Calculations on an N atom (in C12H29N3Ta; bonded to C and Ta, and to Zr of the surface) of the adsorbed product of the step O-H* + Ta(NtBu)(NEt2)3 → O-Ta(NtBu)(NEt2)2* + HNEt2 on ZrO2(-111) (monoclinic, hydroxylated, bridging OH at 4.5 nm⁻²) (adsorbate coverage of 0.75 per nm²) with r²SCAN+rVV10 (remark: the product may have lower forms) yield a bond length N-C of 1.49 Å, a bond length N-Ta of 1.94 Å, a bond length N-Zr (to the surface) of 2.25 Å and a height above the adsorbate-free surface's top heavy atom of 1.0 Å.
With r²SCAN+rVV10, we obtain for an N atom (bonded to 2 C, and to Hf of the surface) of intact adsorbed pyridine on aminated monoclinic HfO2(001), with 3.8 bridging NH2 and 3.8 bridging OH per nm² (coverage 0.95 per nm²) (remark: the surface is metastable, as it has a lower form) a bond length N-C of 1.34 Å, a bond length N-Hf (to the surface) of 2.64 Å and a height above the adsorbate-free surface's top heavy atom of 1.3 Å.
With r²SCAN+rVV10, we obtain for an N atom (bonded to C and Ta) of intact adsorbed Ta(NtBu)(NEt2)3 on clean NiSi(010) slab (Miller indices referred to the Pnma cell with b shortest) (adsorbate coverage of 0.44 per nm²) (remark: the thin slab distorts; the surface is metastable, as it has a lower form) a bond length N-C of 1.44 Å, a bond length N-Ta of 1.77 Å and a height above the adsorbate-free surface's top heavy atom of 4.7 Å.
Calculations on an N atom (bonded to C and Mo) of intact adsorbed Mo(NtBu)2(NMe2)2 on 0.25 ML O(hcp)/Ru(0001)-(2×2) (adsorbate coverage of 0.57 per nm²) with r²SCAN+rVV10 yield a bond length N-C of 1.45 Å, a bond length N-Mo of 1.75 Å and a height above the adsorbate-free surface's top heavy atom of 3.0 Å.